Crystal	System	Functional	Remark	Solute energy at the most stable free-surface site on either side of the fracture, relative to substitutional solution in bulk Cu (negative = segregates) [eV]
P at the Σ19(331)[1-10] STGB in fcc Cu	one solute atom per 1.11 nm²	DFT-r2SCAN	not checked against measurements	-1.42